Calculated properties

We ran r2SCAN ΔSCF on r2SCAN+rVV10 geometries on a surface Si atom (bonded to F and 2 Si, and to C of the adsorbate; 1.4 Å below the adsorbate-free surface's top heavy atom; one of 2 alike) beside reacted CF2 (inserted into a surface Si-Si bond) on Si(100)-(2×1), with one F on each dimer atom (coverage 0.85 per nm²) (remark: other products may be lower) and found that its binding energy E_b of the silicon 2p3/2 level with respect to the vacuum level of the surface without adsorbates (calibrated to one measured line) is 106.86 eV, its Si 2p3/2 BE shift from the substrate signal is 1.32 eV, its initial-state term of ΔE_B(Si 2p3/2) relative to the substrate line is 0.66 eV and its final-state component of the Si 2p3/2 CLS (referenced to the substrate line) is 0.66 eV. We ran HSE06 ΔSCF on r2SCAN+rVV10 geometries on a Si atom (bonded to 3 Cl and Si, and to Ge of the surface) of intact adsorbed Si2Cl6 on pristine Si0.5Ge0.5(100) with buckled dimers in a p(2×2) arrangement (coverage 0.82 per nm²) (remark: its lab check passed, but had no case like this; one random arrangement of the alloy; at best metastable, as a reacted form is lower) and found that its binding energy E_b of the silicon 2p3/2 level with respect to the vacuum level of the surface without adsorbates (calibrated to one measured line) is 106.80 eV and its Si 2p3/2 BE shift from the substrate signal is 2.58 eV.